DFT results

Compound & Symmetry & System & Method & Remark & Result \\
\hline
BaAg2 & P6/mmm & r2SCAN structure & DFT-HSE06 & - & Fermi velocity averaged over the Fermi surface 8.54 ×10⁵ m/s \\
CoSi film grown by thermal ALD from successive Co$_2$(CO)$_8$, SiHCl$_3$ and H$_2$ exposures, in that order, on Co/Si-terminated CoSi(100) & - & doses: 10 Pa for 2 s then 100 Pa for 10 s then 100 Pa for 10 s, with 5 s purges & a mean-field microkinetic model on optB88-vdW//rev-vdW-DF2 (worse than guessing on published processes) & this model missed its lab check; growth from the precursor alone may be false; the model has no sink for the precursor's carbon, so any that stays limits growth; self-limited growth, off the film's composition, with solid SiO2 favoured & net growth per cycle (GPC) of Co at 100 °C 2.9 atoms/nm²; net growth per cycle (GPC) of Si at 100 °C 0.013 atoms/nm² \\
cleavage of the Si–Si bond in the Si cluster model SiHF$_2$-SiH$_3$ by aqueous OH⁻ & - & 1 M etchant, 3 more waters treated explicitly, associative channel & ωB97M-V/SMD//B3LYP-D4 & this method missed its lab check & ΔG‡ at 25 °C (maximum rise in G from the reactants or any prior minimum) 46.4 kJ mol⁻¹; base-10 logarithm of the per-bond Eyring rate in s⁻¹ at 25 °C and an etchant concentration of 1 mol L⁻¹ 4.7 \\
short-circuited metal-ferroelectric-metal capacitor of P4mm BaTiO$_3$(001) with RuO$_2$-terminated SrRuO$_3$(001) as the metal & - & 25 cation planes thick, ending in BaO, cubic perovskite SrRuO3 strained to fit the film, abrupt single-domain model, at the interface that the polarization points toward & r2SCAN+rVV10 & not checked against measurements & out-of-plane separation Δz between the film's outermost cations and the electrode's terminating plane 1.96 Å; corrugation of the electrode plane nearest the film 0.02 Å; electrode Bader charge (half nearest the interface) -1.91 e/nm²; average Bader charge per O atom in the film's outermost O layer -1.19 e; z(outermost O) − z(outermost cations) in the film (z pointing outward) -0.12 Å \\
Si & Fd-3m & ordered substitutional alloy with Ge occupying 1/8 of the Si sites, electrically neutral P-43m cell of Si$_7$Ge, tensile test along [111], fully relaxed apart from the imposed strain & DFT-r2SCAN & - & transverse strain ε_[1-10] under an applied tensile strain of 15% -1.4 %; transverse strain ε_[1-10] under an applied tensile strain of 17.5% -1.5 %; transverse strain ε_[1-10] under an applied tensile strain of 18.8% -1.6 %; transverse strain ε_[1-10] under an applied tensile strain of 20% -1.7 %; transverse strain ε_[1-10] under an applied tensile strain of 21.2% -1.6 %; transverse strain ε_[1-10] under an applied tensile strain of 22.5% -1.7 % \\
α-GaN & - & Mo in an interstitial position (Mo$_\text{i}$), total spin moment of 2 μB in the +4 charge state and 3 μB in the +3 charge state, with a metastable structure in the +4 charge state & DFT-HSE06 & from an extrapolated curve; such barriers missed their lab check, and real ones can be far lower & classical activation energy for electron capture at charge +4, from the CC diagram 1.14 eV \\
amorphous SiO$_2$ with 4.1 OH/nm² & - & HfCl4 adsorbed on a full inhibitor layer of 1,2,4-triazole (bound by triazole + OH* → C2H2N3* + H2O; 3.4 per nm²), surface cell area 1.45 nm² & r2SCAN+rVV10 & not checked against measurements; one patch of a glass that a learned potential made; the slab has a lower form & non-dissociative adsorption energy (negative if bound) -1.59 eV \\
NH$_3$ on Al-terminated Al$_3$Ta(110) & - & - & RPBE//rev-vdW-DF2 & the same calculation in rev-vdW-DF2 missed its lab check on binding energies & ΔG$_{ads}$ (harmonic approximation, 200 °C, 10 Pa) 0.54 eV; ΔG$_{ads}$ (harmonic approximation, 300 °C, 10 Pa) 0.75 eV; ΔG$_{ads}$ (harmonic approximation, 400 °C, 10 Pa) 0.96 eV \\
a-InGaZnO (In:Ga:Zn = 1:2:1) & - & O atom (of a hydroxyl; neighbours Zn at 2.02 Å (which has 5 O), Zn at 2.19 Å (4 O), In at 2.21 Å (5 O); H at 0.978 Å; 0.98 Å from the defect) at interstitial H (charge +1; as a hydroxyl; nearest metals Zn at 2.3 Å, Ga at 2.5 Å, In at 2.7 Å, Zn at 2.8 Å and Ga at 3.0 Å) & LAK ΔSCF on r2SCAN geometries & a learned potential made the glass; includes a lasting rearrangement of the glass; without the cell's charged background, about 0.2 eV higher per unit of positive charge & O 1s BE shift vs. mean O BE of the defect-free film 1.20 eV \\
gas-phase electron–HSO$_2$ collision process yielding the S(O)H⁺ fragment ion, a neutral O atom and 2 free electrons & - & - & r2SCAN-D4//ωB97X-D3(BJ) & not checked against measurements & reaction threshold energy from thermochemistry at 0 K 14.27 eV \\
a shorted capacitor of wurtzite Al0.67Sc0.33N (0001) between V-ended VN(111) electrodes & - & 8 cation planes thick, ordered alloy with zigzag chains of the rarer cation, rock-salt VN strained to fit the film, abrupt single-domain model & LDA on r2SCAN+rVV10 geometries & the same calculation in HSE06 missed its lab check; an electrode reconstructed & electron barrier height for polarization directed away from the interface 0.56 eV; Schottky barrier for electrons Φ$_{Bn}$ (P toward the contact) 1.23 eV; hole barrier Φ$_h$ at the interface with negative bound polarization charge 2.23 eV; p-type Schottky barrier with polarisation pointing towards the interface 1.56 eV \\
SiO$_2$ on (001) silicon (model 3) & - & Si dangling bond (backed by three Si, a centre of the Pb family) with added NH2 near the interface, at a depth of 0.9 Å in the Si from interface 1 & HISS & one site in one model; the site was built around H, so may be tight; a lower structure may be missing; not checked against measurements & passivation reaction energy (negative if exothermic) exchanging atoms with N2 molecules and H2 molecules (Fermi level at mid-gap of Si) -2.43 eV; reaction energy ΔE of defect + NH$_3$ → passivated defect + 1/2 H$_2$ (Fermi level at Si midgap, negative when exothermic) -1.20 eV \\
Cu & Fm-3m & Os_Cu at the (111) CTB & DFT-r2SCAN & - & Bader charge of Os at the site nearest the fault plane -0.41 e; shortest interatomic distance from Os at the site adjacent to the fault plane (closest site) 2.554 Å; Q$_{Bader}$(Os), far from the fault -0.42 e; d$_{NN}$(Os) far from the fault 2.555 Å; relaxation volume Ω$_{rel}$ in the bulk-like region distant from the fault 3.7 Å³ \\
elementary step TiBr₄* + AlCl₂* → AlBrCl₂* + TiBr₃* on the Al-terminated (110) surface of γ-TiAl & - & - & harmonic transition-state theory on optB88-vdW//rev-vdW-DF2 & the same calculation in rev-vdW-DF2 missed its lab check on barriers & log10 of the forward reaction rate per site in s⁻¹ at unit coverages and 200 °C 8.6; log10 of the forward reaction rate per site in s⁻¹ at unit coverages and 300 °C 9.2; log10 of the forward reaction rate per site in s⁻¹ at unit coverages and 400 °C 9.7; log10 of the reverse rate coefficient in s⁻¹ per surface site at 300 °C, for unit coverages of the reacting species 10.4 \\
clean Mo(110) & - & reaction [C6H5O]* + MoCl5 → Cl* + [C6H5O]MoCl4* at a full inhibitor layer of phenol (bound by phenol → C6H5O* + ½ H2; 2.6 per nm²), cell footprint 1.54 nm², gas pressure set to 10 Pa & transition-state theory on r2SCAN+rVV10 & not checked against measurements; each molecule is taken to wait as the bound ion; the adsorbed precursor is ionized, so this holds only at about one per cell; with estimated vibrations & log10 of the pre-exponential factor for the reaction from the adsorbed state in s⁻¹ at 400 °C 12.0; log10 of the surface reaction rate constant relative to the adsorbed state, k in s⁻¹, T = 400 °C 6.2 \\
gaseous Mo(NtBu)2Me2 & - & name: bis(tert-butylimido)dimethylmolybdenum & PBE0-D3(BJ)//ωB97X-D3(BJ) & not checked against measurements & IP_vert 7.99 eV; first adiabatic ionization energy 7.47 eV; electron affinity at the fixed neutral geometry 0.16 eV; adiabatic electron affinity E$_{ea}$ 0.78 eV; anion vertical electron detachment energy (VEDE) 1.34 eV \\
TiSi2 & Fddd & Si on Ti's site, with a the shortest axis and c the longest & RPBE + dilute-defect thermodynamics & not checked against measurements & effective energy of formation of the defect at low temperature, stoichiometric crystal 2.78 eV \\
θ-Al$_2$O$_3$ & C2/m & diffusion of O-site Cl via O vacancies, path: the lowest for long-range travel along one line, charge +3 & DFT-HSE06 & not checked against measurements & lowest principal component of the activation elastic dipole tensor, transition state minus the orientation average of the ground state (positive if the crystal expands) -13.1 eV; middle principal value of the elastic dipole difference between the transition state and the orientational average of the ground state, positive for expansion 7.6 eV; largest eigenvalue of ΔP$_{ij}$ = P$_{ij}$(saddle) − ⟨P$_{ij}$(ground state)⟩ averaged over orientations (positive for lattice expansion) 15.1 eV \\
reaction Si(CH3)3(OC(CF3)(CHC(CF3)(O)))* → hfac* + Si(CH3)3* on Ru(0001) & - & hfac: hexafluoroacetylacetonate & rev-vdW-DF2 & not checked against measurements & ΔE of reaction with adsorbates at infinite separation -0.01 eV \\
low-density amorphous InGaZnO$_4$ (5.24 g/cm³) & - & In atom (neighbours O at 2.08, 2.12, 2.12, 2.16 and 2.28 Å; nearest metal In at 3.15 Å; 4.24 Å from the defect) at an O vacancy (charge +1; the missing O was bonded to 2 Ga and 1 Zn; nearest metals Ga at 1.8 Å, Ga at 1.8 Å, Zn at 2.2 Å, Ga at 3.2 Å and In at 3.4 Å) & DFT-r2SCAN & a learned potential made the glass; this form is never the stable one in HSE06 & l = 0 component of the spin population in the atom's PAW augmentation sphere 0.003 electrons; p spin population ρ$_p$ inside the atom's PAW sphere 0.003 electrons; d-orbital spin population in the atom's PAW sphere 0.001 electrons \\
gas-phase dissociative electron attachment e⁻ + Rh(EtCp)(CO)2 → Rh(CO)2 + EtCp⁻ & - & - & B2GP-PLYP-D3(BJ)//ωB97X-D3(BJ) & not checked against measurements & reaction threshold energy from thermochemistry at 0 K 2.40 eV \\
Y,Nb-codoped polar orthorhombic ZrO$_2$ (Pca2₁) with 6.25% Y and 6.25% Nb on the cation sites & - & (001) film, -2% biaxial strain, Zr$_{28}$Y$_2$Nb$_2$O$_{64}$ SQS cell, single domain, axis 1 = long axis, axis 3 ∥ P (fluorite reference) & r2SCAN+rVV10 & not checked against measurements & elastic tensor component C$_{11}$ 435 GPa; elastic tensor component C$_{22}$ 387 GPa; elastic tensor component C$_{33}$ 395 GPa; elastic tensor component C$_{23}$ 145 GPa; elastic tensor component C$_{13}$ 136 GPa; elastic tensor component C$_{12}$ 193 GPa \\
MoF$_6$/β-Si$_3$N$_4$(0001) with 6.0 NH$_2$ and 6.0 NH per nm² & - & coverage 0.67 per nm², reacted: split into MoNH2F5 (with NH2 from the surface, unbound) and F (on Si), 1 Mo-F bond opened & rev-vdW-DF2//r2SCAN+rVV10 & not checked against measurements; other products may be lower & adsorption energy with surface reaction, referenced to the gas-phase molecule (exothermic negative) -1.30 eV \\
Si–O bond-breaking reaction of Si(OSiH$_3$)$_3$-OH (SiO$_2$ cluster model) in water with NH$_2$OH as the O-nucleophile & - & 1 M etchant, 3 more waters treated explicitly, associative channel & ωB97M-V/C-PCM//B3LYP-D4 & this method missed its lab check & ΔG of the reactant complex vs. separated reactants (25 °C) 33.8 kJ mol⁻¹; Gibbs free energy of the first transition state (Si-O bond formation) relative to the separated reactants at 25 °C 57.4 kJ mol⁻¹; free energy of intermediate 1 (adduct) at 25 °C with respect to the separated reactants 39.6 kJ mol⁻¹; Gibbs free energy of the second intermediate (adduct) relative to the separated reactants at 25 °C 75.9 kJ mol⁻¹; ΔG‡ for Si-O bond cleavage via TS3 measured from the separated reactants at 25 °C 82.0 kJ mol⁻¹; Gibbs free energy of the product complex relative to the separated reactants at 25 °C 43.5 kJ mol⁻¹ \\